{"formula": "AuGaBi2", "sg": "P4/mmm", "xc": "LDA", "remark": "doubtful", "mean density of states in a window of roughly ±0.2 eV centred on E_F [states/eV per atom]": 0.453, "⟨v_F⟩ [10⁵ m/s]": 9.713}
{"formula": "MgSnSeTe", "sg": "P-6m2", "case": "at p = 1 GPa", "xc": "r2SCAN", "mean density of states in a window of roughly ±0.2 eV centred on E_F [states/eV per atom]": 0.511}
{"formula": "HfIn", "sg": "Pm-3m", "xc": "PBE", "mean density of states in a window of roughly ±0.2 eV centred on E_F [states/eV per atom]": 1.295, "⟨v_F⟩ [10⁵ m/s]": 3.759}
{"formula": "Co3Ag", "sg": "Pmmm", "xc": "PBE", "mean density of states in a window of roughly ±0.2 eV centred on E_F [states/eV per atom]": 1.089, "⟨v_F⟩ [10⁵ m/s]": 2.778, "spin polarization near the Fermi level [%]": -71.50, "maximum site-projected spin moment [μB]": 1.708}
{"formula": "MnCuTe2", "sg": "P-3m1", "case": "on the lattice of MnFeTe2", "xc": "r2SCAN", "mean density of states in a window of roughly ±0.2 eV centred on E_F [states/eV per atom]": 0.331, "⟨v_F⟩ [10⁵ m/s]": 6.586, "spin polarization near the Fermi level [%]": 40.13, "maximum site-projected spin moment [μB]": 3.931}
{"formula": "WPtS4", "sg": "P2/m", "xc": "r²SCAN+rVV10", "mean density of states in a window of roughly ±0.2 eV centred on E_F [states/eV per atom]": 0.436}
{"formula": "La2RuAlO6", "sg": "P4/mmm", "case": "at p = 12 GPa", "xc": "PBEsol", "mean density of states in a window of roughly ±0.2 eV centred on E_F [states/eV per atom]": 0.272}
{"formula": "HfVSe2Te2", "case": "ultrathin sheet", "xc": "PBE", "mean density of states in a window of roughly ±0.2 eV centred on E_F [states/eV per atom]": 0.464, "spin polarization near the Fermi level [%]": 64.73, "maximum site-projected spin moment [μB]": 1.855}
{"formula": "HfCo2", "sg": "Fd-3m", "xc": "WC", "mean density of states in a window of roughly ±0.2 eV centred on E_F [states/eV per atom]": 1.330, "maximum site-projected spin moment [μB]": 0.000}
{"formula": "LaMnZn2", "sg": "P4/mmm", "xc": "PBEsol", "mean density of states in a window of roughly ±0.2 eV centred on E_F [states/eV per atom]": 0.776, "⟨v_F⟩ [10⁵ m/s]": 3.715, "spin polarization near the Fermi level [%]": -14.32, "maximum site-projected spin moment [μB]": 3.359}
{"formula": "CrTiCN", "sg": "R3m", "case": "+2% biaxial strain in the (0001) plane", "xc": "WC", "remark": "not the ground state", "mean density of states in a window of roughly ±0.2 eV centred on E_F [states/eV per atom]": 0.644, "⟨v_F⟩ [10⁵ m/s]": 2.789, "spin polarization near the Fermi level [%]": 43.02, "maximum site-projected spin moment [μB]": 1.774}
{"formula": "orthorhombic NiSi", "sg": "Pnma", "case": "-0.8% isotropic strain within the (001) plane", "xc": "PBEsol", "mean density of states in a window of roughly ±0.2 eV centred on E_F [states/eV per atom]": 0.271, "E_strain [meV atom⁻¹]": 1.604, "mean in-plane stress (negative in compression) [GPa]": -2.626}
{"formula": "ZrTiN2", "sg": "P4/mmm", "case": "+1% biaxial strain in the (110) plane", "xc": "PBE", "mean density of states in a window of roughly ±0.2 eV centred on E_F [states/eV per atom]": 0.419, "⟨v_F⟩ [10⁵ m/s]": 7.261, "E_strain [meV atom⁻¹]": 4.110, "mean in-plane stress (negative in compression) [GPa]": 5.766}
{"formula": "Hf4MoN5", "sg": "R-3m", "xc": "PW91", "mean density of states in a window of roughly ±0.2 eV centred on E_F [states/eV per atom]": 0.397}
{"formula": "ordered NiGe0.25Si0.75", "sg": "R3", "case": "biaxially strained by +2.4% in the (0001) plane, cell otherwise fixed", "xc": "PBEsol", "mean density of states in a window of roughly ±0.2 eV centred on E_F [states/eV per atom]": 0.380, "E_strain [meV atom⁻¹]": 15.66, "mean in-plane stress (negative in compression) [GPa]": 8.738}
{"formula": "Li2PdIn", "sg": "F-43m", "xc": "WC", "mean density of states in a window of roughly ±0.2 eV centred on E_F [states/eV per atom]": 0.371, "⟨v_F⟩ [10⁵ m/s]": 8.855}
{"formula": "CuGaO2", "sg": "P-6m2", "xc": "r2SCAN", "mean density of states in a window of roughly ±0.2 eV centred on E_F [states/eV per atom]": 0.572, "⟨v_F⟩ [10⁵ m/s]": 2.536, "maximum site-projected spin moment [μB]": 0.000}
{"formula": "ordered In0.5Ga0.5", "sg": "Aem2", "case": "ε = +2.4% along [001], all other strain components zero", "xc": "r2SCAN", "mean density of states in a window of roughly ±0.2 eV centred on E_F [states/eV per atom]": 0.205, "E_strain [meV atom⁻¹]": 3.191, "stress along the uniaxial loading direction (positive for tension) [GPa]": 1.851}
{"formula": "Cu7In3", "sg": "C2", "case": "-2% uniaxial strain along [010]", "xc": "PBE", "mean density of states in a window of roughly ±0.2 eV centred on E_F [states/eV per atom]": 0.269, "E_strain [meV atom⁻¹]": 2.182}
{"formula": "orthorhombic PtSi", "sg": "Pnma", "case": "+2% uniaxial strain along [010], other dimensions held", "xc": "revPBE", "mean density of states in a window of roughly ±0.2 eV centred on E_F [states/eV per atom]": 0.229}
{"formula": "Ru2Ni", "sg": "P4/nmm", "xc": "PBEsol", "mean density of states in a window of roughly ±0.2 eV centred on E_F [states/eV per atom]": 1.257}
{"formula": "ordered SnSSe0.5Te0.5", "sg": "P3m1", "case": "biaxially strained by +2% in the (0001) plane, cell otherwise fixed", "xc": "RPBE+D3", "mean density of states in a window of roughly ±0.2 eV centred on E_F [states/eV per atom]": 0.237}
{"formula": "Hf2CoNi2Si4", "sg": "Imm2", "case": "at p = 10 GPa", "xc": "PBE", "mean density of states in a window of roughly ±0.2 eV centred on E_F [states/eV per atom]": 0.456}
{"formula": "TiGeSi", "sg": "Fdd2", "case": "at p = 3 GPa", "xc": "PBE", "mean density of states in a window of roughly ±0.2 eV centred on E_F [states/eV per atom]": 0.367}
{"formula": "BiRuO3", "sg": "P4mm", "xc": "LDA", "mean density of states in a window of roughly ±0.2 eV centred on E_F [states/eV per atom]": 0.525}
{"formula": "GaAlCO", "sg": "P3m1", "case": "ε = +3.6% along [0001], all other strain components zero", "xc": "PBEsol", "mean density of states in a window of roughly ±0.2 eV centred on E_F [states/eV per atom]": 0.091, "E_strain [meV atom⁻¹]": 4.705, "stress along the uniaxial loading direction (positive for tension) [GPa]": 3.453}
{"formula": "Ga2Te3", "sg": "R-3m", "xc": "LDA (VWN)", "mean density of states in a window of roughly ±0.2 eV centred on E_F [states/eV per atom]": 0.367}
{"formula": "WB2", "sg": "P6/mmm", "case": "on the lattice of MgB2", "xc": "PBEsol", "mean density of states in a window of roughly ±0.2 eV centred on E_F [states/eV per atom]": 0.526}
{"formula": "In2PCl", "sg": "R-3m", "xc": "PBE", "mean density of states in a window of roughly ±0.2 eV centred on E_F [states/eV per atom]": 0.380, "⟨v_F⟩ [10⁵ m/s]": 5.697}
{"formula": "B33 ZrNi", "xc": "LDA", "mean density of states in a window of roughly ±0.2 eV centred on E_F [states/eV per atom]": 0.709, "⟨v_F⟩ [10⁵ m/s]": 3.207}
{"formula": "HoAs", "sg": "Fm-3m", "xc": "PBE", "mean density of states in a window of roughly ±0.2 eV centred on E_F [states/eV per atom]": 8.566, "⟨v_F⟩ [10⁵ m/s]": 0.308, "spin polarization near the Fermi level [%]": -97.29, "maximum site-projected spin moment [μB]": 3.660}
{"formula": "ordered In0.6Ga0.4Sb", "sg": "R3m", "case": "-3% isotropic strain within the (0001) plane", "xc": "r2SCAN", "mean density of states in a window of roughly ±0.2 eV centred on E_F [states/eV per atom]": 0.013}